DFT results

compound & symmetry & system & theory & S-wave velocity of the polycrystalline material [km s⁻¹] & Θ_D (elastic) [K] \\
\hline
MgTiCdGa & No. 47 & in the unit cell of MgTiZnGa & GGA-PBEsol & 3.226 & 426.7 \\